CaY₃Ru (P2₁/m) by DFT (r2SCAN) -> mean Bader charge (Ca) 1.02 e, mean Bader charge (Y) 0.63 e, mean Bader charge (Ru) -2.90 e
C12H10F3N3O (P-1) by r²SCAN+rVV10 -> mean Bader charge (C) 0.41 e, mean Bader charge (H) 0.12 e, mean Bader charge (O) -1.25 e, mean Bader charge (N) -0.97 e, mean Bader charge (F) -0.69 e
K₂InCl₃ (Pmmn) by r²SCAN+rVV10 -> mean Bader charge (K) 0.85 e, mean Bader charge (In) 0.74 e, mean Bader charge (Cl) -0.81 e
CsNaTiSe₃ (Cmcm) by r²SCAN+rVV10 -> mean Bader charge (Cs) 0.81 e, mean Bader charge (Na) 0.85 e, mean Bader charge (Ti) 1.72 e, mean Bader charge (Se) -1.12 e
K₂LaPuS₄ (P2/m) by r²SCAN+rVV10 -> mean Bader charge (K) 0.81 e, mean Bader charge (La) 1.91 e, mean Bader charge (Pu) 1.84 e, mean Bader charge (S) -1.34 e
TaNi4Pt (F-43m) by DFT (r2SCAN) -> mean Bader charge (Ta) 1.61 e, mean Bader charge (Ni) -0.18 e, mean Bader charge (Pt) -0.88 e
Sr₃Ga₂Ge₄ (C2/m) by DFT (r2SCAN) -> mean Bader charge (Sr) 1.34 e, mean Bader charge (Ga) -0.38 e, mean Bader charge (Ge) -0.82 e
NdPtSi (I4₁md) by DFT (r2SCAN) -> mean Bader charge (Nd) 1.69 e, mean Bader charge (Pt) -1.85 e, mean Bader charge (Si) 0.16 e
ordered Mg₀.₄Cd₀.₂Zn₀.₄Se (Imm2) by r²SCAN+rVV10 -> mean Bader charge (Mg) 1.65 e, mean Bader charge (Cd) 0.80 e, mean Bader charge (Zn) 0.84 e, mean Bader charge (Se) -1.16 e
Ca₂In₃Ge₂ (Cmmm) by DFT (r2SCAN) -> mean Bader charge (Ca) 1.36 e, mean Bader charge (In) -0.23 e, mean Bader charge (Ge) -1.01 e
Ba4IrO6 (R-3c) by DFT (r2SCAN) -> mean Bader charge (Ba) 1.52 e, mean Bader charge (Ir) 1.56 e, mean Bader charge (O) -1.27 e
Cs₃Np₂Br₉ (R3̄c) by r²SCAN+U -> mean Bader charge (Cs) 0.88 e, mean Bader charge (Np) 1.96 e, mean Bader charge (Br) -0.73 e